Simulation summary

Compound & Space group & Method & Remark & Calculated direct gap E$_g$^dir [eV] \\
\hline
Rb$_7$Na$_3$Er$_4$IO$_3$F$_{21}$ & R3, rhombohedral & r²SCAN+rVV10 & 4f levels left out & 5.51 \\